Computed values

- B20 iron monosilicide: PBE0 calculated widest band gap in the vicinity of the Fermi level 2.246 eV, calculated occupied-unoccupied gap 2.246 eV; vs observed: band gap 0.06 eV (B20, approximate value)